Computed values

With r2SCAN meta-GGA, we obtain for Hf₃VCo₄ [P4/mmm, #123] a volume of 14.9 Å³ per atom. Calculations on Hf₄AlC₂Se [P6̄m2, #187] (ε_biax = +1.5% in the (0001) plane) with DFT (PBEsol) yield a volume of 16.2 Å³ per atom.